Formula, System, Functional, Remark, Result
diffusion of the Ir vacancy along the Σ5 (310)[001] symmetric tilt grain boundary in CsCl-type IrAl, -, GGA-PBEsol, not checked against measurements, "Em along [001] 2.70 eV; Em along [1-30] 3.63 eV; excess migration barrier over bulk for the easiest direction -1.88 eV; migration barrier in the easiest direction minus the bulk's, plus the segregation energy -1.33 eV"
amorphous SiO2 with 4.1 OH/nm², "reaction [C7H17NO2Si]H* + MoCl5 → [C7H17NO2Si]MoCl4* + HCl at a full inhibitor layer of (3-aminopropyl)triethoxysilane (bound by APTES + H* → SiC7H18NO2* + C2H6O; 1.4 per nm²), less one molecule per cell,, A = 1.45 nm², P = 10 Pa", transition-state theory on optB88-vdW//r2SCAN+rVV10, not checked against measurements; an unconfirmed saddle; one patch of a glass that a learned potential made; the separated products may be too high; the slab has a lower form; with estimated vibrations, "common logarithm of the net per-site reaction rate in s⁻¹ at 250 °C, competition from other reactions ignored -1.2; common logarithm of the net per-site reaction rate in s⁻¹ at 400 °C, competition from other reactions ignored -0.4; common logarithm of the net per-site reaction rate in s⁻¹ at 550 °C, competition from other reactions ignored -0.5"
V_O filled by one H in low-density amorphous InGaZnO4 (mass density 4.75 g/cm³), "H bound to Ga/In at 1.58/2.21 Å, q = -1, no O closer to H than the one at 2.72 Å", r²SCAN, a learned potential made the glass; this method's wavenumbers just missed their lab check, frequency of the highest harmonic H mode 1842 cm^-1; Bader atomic charge of H -0.44 e
SiOC(CF3)(CHC(CF3)(O)) adsorbed on the Ir(211) surface, -, r2SCAN+rVV10//rev-vdW-DF2, the same calculation in rev-vdW-DF2 missed its lab check, "E_f vs. H2O(g), CH4(g), SiH4(g), HF(g) and H2(g) 4.89 eV"
"SiMeCl3 adsorbed on hydroxylated monoclinic ZrO2(-111), with 4.5 bridging OH per nm²", "coverage 0.75 per nm², reacted: split into SiCH3Cl2 (on O and Zr) and Cl (on Zr), 1 Si-Cl bond opened", rev-vdW-DF2//r2SCAN+rVV10, not checked against measurements; other products may be lower, "reaction energy for chemisorption from the gas, with reaction at the surface (negative = exothermic) -2.06 eV"
gas-phase dissociation AlHMe2⁻ → AlMe2⁻ + H, -, ωB97M-V//ωB97X-D3(BJ), not checked against measurements; the ion is at best metastable, 0 K dissociation energy 2.66 eV
gas-phase reaction [Lu(OMe)3]2 → 2 Lu(OMe)3, -, a collision-limit estimate on ωB97M(2)//PBE0-D3(BJ), not checked against measurements, "log10 k∞ (s⁻¹), upper bound, 200 °C -10.2; log10 k∞ (s⁻¹), upper bound, 300 °C -4.6; log10 k∞ (s⁻¹), upper bound, 400 °C -0.7"
w-GaN:Sc with Sc at 50% of cation sites, "(0001) film, -2% epitaxial strain, one Ga24Sc24N48 SQS supercell, single-domain state", DFT-LDA, not checked against measurements, "piezoelectric stress coefficient e33 2.00 C m⁻²; piezoelectric stress coefficient e31 -0.66 C m⁻²; piezoelectric stress coefficient e15 -0.31 C m⁻²; effective piezoelectric stress coefficient e31,f of a clamped film -2.13 C m⁻²"